Calculated properties

- YZr₈ (#191): MACE-MPA-0 (machine-learned potential) bulk modulus B 87 GPa
- AuAlGeSe₄ (#82): GGA-PBEsol volumetric mass density 6.040 g cm⁻³, average nearest-neighbor distance ⟨d_NN⟩ 2.425 Å, unit cell dimension a 5.641 Å, lattice parameter c 10.59 Å, average Au-site bond length (4 nearest neighbors) 2.573 Å